Calculated properties

1. Zn5S4Se (R3m): DFT (r2SCAN) electron band mass 0.18 m₀